Simulation summary

Crystal  Symmetry  Method  Volume [Å³/atom]
AgPN₂  No. 122  r²SCAN  11
AuInS₂  No. 166  GGA-PBEsol  23